DFT results

When TaOBrI monolayer, NbOI2 structure type, alternately Br- and I-bridged, dimerized across Br (in a form with the metals paired across the other halogen, from a polar start, on its own relaxed lattice) is calculated with DFT-r2SCAN (remark: not checked against measurements; it has no polar well), the energy relative to the polar form is 20.92 meV per 8-atom cell.